{"formula": "RaPb(BO3)2", "sg": "R-3, rhombohedral", "xc": "r2SCAN", "calculated least direct gap [eV]": 2.78, "calculated band gap with spin-orbit coupling [eV]": 2.42}
{"formula": "K2RuBr6", "sg": "C2/m, monoclinic", "xc": "HSE06", "calculated least direct gap [eV]": 1.69}